Simulation summary

Crystal & Space group & Case & Functional & Remark & Result \\
\hline
Hf2S3Se & No. 11 & 2D sheet, 1 layer & rVV10 & - & IP 6.15 eV \\
Hf3Zr2SSe9 & No. 8 & - & HSE06+D3 & - & average volume per atom 25.4 Å3/atom \\
Ta5Nb2MoC8 & No. 12 & Bi on the Ta site (site 1 of 4), 1 in 10 & r²SCAN & - & cell length a 11.00 angstrom; cell parameter along the b axis 6.360 angstrom; lattice parameter c 6.362 angstrom; average distance from the dopant site to its 6 nearest neighbors 2.356 angstrom; relative change in mean atomic volume 2.865 % \\
Sc2Se3 & No. 166 & 2D sheet, 3 layers & r2SCAN+rVV10 & - & E_vac − E_CBM 4.95 eV \\
Ti4Mn16Al3Ga & No. 215 & - & PBEsol & - & E_f -0.27 eV per atom \\
Cs2Mg2Zn6AsP5 & Fmm2 & - & HSE06 & doubtful: it includes the strain energy of another functional's geometry & E_f -0.48 eV per atom \\
Sc3BiS6 & No. 11 & - & r²SCAN & - & avg. distance from S to its 3 NNs 2.625 angstrom \\
Ti2V2Ir(101) slab & No. 139 & 11.9 Å film & PBEsol & - & work function Φ 3.34 eV \\